DFT results

- H-free a-SiO_xC_y with 9 at.% C (cell composition Si₄₂C₁₀O₆₄), reaction Si-O + NH3 → Si-NH2 + H-O of one molecule with one Si-O bond, one bond chosen as representative, 1.61 Å long, coordination 4 O at the attacked Si and 2 Si at the leaving O, angle at that O 122°: r2SCAN+rVV10 (remark: barely checked against measurements; the glass is a bond-switching model; probably about 0.2 eV too low, to judge by coupled cluster on molecules) transition-state energy relative to the gas-phase molecule and pristine glass 1.51 eV, ΔE‡ relative to the molecule's lowest minimum beside the bond 1.93 eV
- Al + Au system (two neutral atoms in free space), lowest electronic state found, unrestricted calculation: scalar-relativistic r2SCAN S² expectation value at an internuclear distance of 2 Å 0.00
- Co(0001) (clean surface), Cl atom (bonded to Si, and to Co of the surface) of intact adsorbed SiMe3Cl, coverage 1.19 × 10¹⁴ cm⁻²: RPBE ΔSCF on r2SCAN+rVV10 geometries (remark: not checked against measurements; at best metastable, as a reacted form is lower) core-level Cl 2p3/2 binding-energy shift (relative to Cl bonded to Si in gaseous SiMe3Cl, after adding the adsorbate-free surface's work function) -0.79 eV
- α-cristobalite SiO2(101) with 4.9 single silanols per nm², etch step (*O)3Si(OH) + HF(g) → (*O)3SiF + H2O(g) (HF replacing OH, with a neighbouring group of the surface as the proton's relay), 1.63 nm² cell: ωB97M-V//r2SCAN+rVV10 (remark: r2SCAN+rVV10 missed its lab check on barriers) activation barrier relative to the adsorbed state 1.80 eV, transition-state energy relative to the separated reactants 1.17 eV, reverse barrier height referenced to the adsorbed products 1.65 eV
- 4H-SiC (P63mc) with N on 2.78% of the C sites (1.3×10²¹ cm⁻³), periodic array of neutral dopants, site beside 4 Si (hexagonal), at the undoped r2SCAN lattice, site symmetry 3m, no spin-orbit coupling: HSE06 on r2SCAN geometries (remark: not checked against measurements; another form is close in energy, and other methods may prefer it) ΔE_VBM (doped minus undoped, host cores aligned) -0.055 eV, spectral weight PKm(k) of the valence band edge state 96 %, proportion of the VBM wavefunction residing on N 0.7 %, dopant-induced CB edge shift (host-core reference) -0.058 eV, retained spectral weight at the conduction band minimum (CBM) 100 %, N character at the bottom of the conduction band 1.1 %
- 4H-SiC(0001) surface with each topmost Si atom terminated by one H atom, etch step (*C)3SiH + Br(g) → (*C)3Si• + HBr(g) (Br• taking H), simulation cell of 0.98 nm²: HSE06-D3(BJ)//r2SCAN+rVV10 with a CCSD(T) cluster correction (remark: this method missed its lab check on barriers; no saddle was found; on the hexagonally stacked one of this polytype's two terraces; semilocal DFT tends to lower or remove radicals' barriers) activation barrier relative to the adsorbed reactants 0.46 eV
- α-Al₂O₃ (0001) (hydroxylated, bridging OH: 15.3 nm⁻²), O atom (in a molecule with no bond to the surface; bonded to C; accepting 2 H bonds from O) of intact adsorbed acetylacetone (enol), coverage 0.73 × 10¹⁴ cm⁻²: HSE06 ΔSCF on r2SCAN+rVV10 geometries (remark: less sure, as electrons probably drifted into a level that the hole pulls down) EB(O 1s) (adsorbate-free surface E_vac = 0, calibrated to one experimental line) 536.43 eV, O 1s BE shift from the substrate signal 2.28 eV
- one phosphorus atom incorporated in delta-phase Ni₂Si at the nickel lattice site 3.8 Å below the (100) surface terminated by nickel, lattice parameters b < a < c, P moves off the lattice site on relaxation: RPBE on rescaled rev-vdW-DF2 geometries (remark: the same calculation in rev-vdW-DF2 missed its lab check on pure metals; the clean slab may be magnetic) E_sub (P from PH₃(g) − 3/2 H₂(g), Ni to FM bulk Ni) 1.07 eV